Simulation summary

[DFT (r2SCAN)] BaSrZnSeO6 in F-43m: energy of formation = -2.00 eV/atom
[MACE-MPA-0 (machine-learned potential)] Ag2Cu3 in P4_2/m, neutral missing Cu atom (v_Cu) (next to 4 Ag and 8 Cu), in the silver-rich limit, using a cell of 30 atoms: defect formation energy = 0.92 eV
[DFT (PBEsol)] Zr2Ta2WC5 in Cm, neutral C vacancy (site 3 of 5), 30-atom cell: density of states within about 0.4 eV of the Fermi level = 0.312 states/eV per atom
[HISS] HfZr4Ag in P4/mmm, (110) facet, thickness t = 4.4 Å: calculated band gap = 0.00 eV
[OFR2] Ru9Zn7Sb8 in Fm-3m (remark: doubtful: it includes the strain energy of another functional's geometry): energy of formation = -0.19 eV/atom
[DD-RSH-CAM] rhombohedral BiFeO3 in R3c, Cr at the Fe position (Cr_Fe), substituted fraction x = 1/6: calculated widest gap near the Fermi level = 4.026 eV, calculated gap between filled and empty levels = 4.026 eV, net spin moment of the cell = 2 μB, largest spin moment on one atom = 4.358 μB
[DFT (PBEsol)] Pb2Ti3O8 in P-1, Sb at the Pb position (Sb_Pb), substituted fraction x = 1/4: substitution energy = 1.04 eV
[HSE06+D3(BJ)] Ga4Se3S in C2/m, sheet, 3 layers (remark: doubtful): ionization energy = 5.87 eV
[hybrid DFT (HSE06)] RbBaHgBi in F-43m, neutral Hg-on-Ba antisite, 32-atom cell: calculated gap between filled and empty levels = 0.558 eV
[DFT (PBEsol)] Ni2CuSb, (110) slab, ≈10 Å thick, Cu → Zn substitution at the outermost Cu sites: mean distance to the nearest neighbour = 2.511 Å, height between the outermost atoms = 8.873 Å, distance from a replaced site to the nearest atom of the rest of the film = 2.574 Å
[DFT (r2SCAN)] Co2Ni3PtCu8 in C2: net moment = 0.35 μB/atom
[DFT (PBEsol)] Au8Sb, (110) slab, ≈13 Å thick, Au → Pd substitution at the outermost Au sites: density of states within about 0.2 eV of the Fermi level = 0.380 states/eV per atom
[r²SCAN+SOC] BaCa4Zn in P4/mmm, (110) surface, 10.8 Å film (remark: doubtful: it includes the strain energy of another functional's geometry): surface energy = 0.44 J/m2
[DFT (r2SCAN)] D024 TiPt3 in P63/mmc, Cu substituting for Ti (site 2 of 2), 1 in 8: lattice constant a = 5.539 Å, lattice constant c = 9.023 Å, mean distance from the doped site to its 12 nearest neighbours = 2.774 Å, change in volume per atom = -0.605 %
[DFT (r2SCAN)] A15 V3Ni, Ti at the vanadium position (Ti_V), substituted fraction x = 1/24: lattice constant a = 4.646 Å, mean distance from the doped site to its 14 nearest neighbours = 2.724 Å, change in volume per atom = 0.697 %
[MACE-MPA-0 (machine-learned potential)] CsRb3Na2As2 in P3m1: volume = 38.7 Å³/atom